Task: estimate the r2SCAN result for Nb2RuSi2 in #12.
Answer: abs. cross section per particle volume (small sphere in water, 400–700 nm) 12 μm²/μm³ and abs. cross section per particle volume (small sphere in water, 700–1350 nm) 3.9 μm²/μm³

Q: What does r2SCAN+rVV10 give for Pt(NH3)4Cl2·4NH3 in P21/c?
A: The calculated direct band gap is 4.40 eV and the calculated SOC-corrected band gap is 4.05 eV.

Q: What does r2SCAN give for La2MgPdO6 in #148?
A: The hull distance is 7 meV/atom, the cohesive energy of the solid is 5.77 eV per atom and the crystal density is 6.84 g cm⁻³.

Q: What does r2SCAN shifted to the HSE06 gap + SOC give for Bi2AlS4Br in #12?
A: The calculated onset–gap separation (E_onset − E_gap) is 0.13 eV, the energy at which direct absorption first reaches 10 per micrometre is 2.56 eV, the α_direct at λ = 589 nm is 0.00 per μm and the ideal solar conversion efficiency of a 0.5 micron thick PV cell without phonon-assisted absorption is 17.6 %.

Q: What does r2SCAN give for CaIr2Ge2 in #139?
A: The zz component of the Ca electric-field-gradient tensor in its principal axis system is -2.32 ×10²¹ V/m², the EFG asymmetry (Ca) is 0.00, the modulus of the calcium nuclear quadrupole coupling e²Qq/h is 2.29 MHz, the highest zero-field quadrupole resonance frequency of the Ca nuclei is 0.491 MHz, the zz component of the Ge electric-field-gradient tensor in its principal axis system is 3.83 ×10²¹ V/m² and the EFG asymmetry (Ge) is 0.00.

Task: estimate the r2SCAN+U+rVV10 result for GeVI4 in #12.
Answer: hull distance 7 meV/atom, crystal density 5.11 g cm⁻³ and formation energy E_f calculated with spin–orbit coupling (SOC) -0.517 eV per atom

Task: estimate the r2SCAN result for BaFe2AsN2 in #11.
Answer: distance between the nearest iron and nitrogen atoms 1.75 angstrom, distance between the nearest iron and arsenic atoms 2.40 angstrom and distance between the nearest barium and nitrogen atoms 2.79 angstrom

Q: What does r2SCAN give for Ca3LaGa2 in #26?
A: The worst-axis ρ_0λ is 41.8 ×10⁻¹⁶ Ω m².

Q: What does r2SCAN give for ScCu9Ga2 in #166?
A: The worst-axis ρ_0λ is 12.5 ×10⁻¹⁶ Ω m².

Q: What does r2SCAN give for Y2IrP in #38?
A: The plasma energy ħω_p is 2.57 eV, the rms Fermi velocity ⟨v_F²⟩^(1/2) is 4.00 ×10⁵ m/s, the ρ_0λ product is 33.3 ×10⁻¹⁶ Ω m², the min. plasma freq. is 1.21 eV, the max. plasma freq. is 3.31 eV and the ρλ along the most favorable axis is 24.6 ×10⁻¹⁶ Ω m².

Q: What does r2SCAN give for CaFeSi3 in #107?
A: The interband contribution to ε_2 at 3 eV is 12 and the interband contribution to ε_2 at 5 eV is 12.

Task: estimate the r2SCAN result for LaNi2Cu in #160.
Answer: electronic DOS at the Fermi energy 0.70 per eV per atom